Calculations on a slab model of the orthorhombic Pca21 Hf0.5Zr0.5O2 (100) surface (free-standing, 2 cation layers) (polar axis c, Hf and Zr in alternate planes, with 2 H2O taken up on each face per 26 Å² cell) with r²SCAN on r²SCAN+rVV10 geometries (remark: not checked against measurements; sensitive to the arrangement of H) yield a vacuum-level shift on going from the negatively to the positively polarised face of -0.17 eV. Calculations on a free-standing (001) film of 6 cation layers cut from polar orthorhombic (Pca21) HfO2 (polar axis c, with 2 × (O replaced by NH) on each face per 26 Å² cell, faces named by its polarization as cut) with HSE06 on r²SCAN+rVV10 geometries (remark: not checked against measurements; the film left that phase as it relaxed, and what it became depends on the search; sensitive to the arrangement of H) yield a vacuum-level shift on going from the negatively to the positively polarised face of 0.00 eV. Calculations on a free-standing (011) film of 8 cation layers cut from polar orthorhombic (Pca21) ZrO2 (polar axis c, with 2 H2O taken up on each face per 38 Å² cell) with r²SCAN on r²SCAN+rVV10 geometries (remark: not checked against measurements; it may have no barrier to the lower form; sensitive to the arrangement of H; only metastable) yield a vacuum-level shift on going from the negatively to the positively polarised face of -2.05 eV.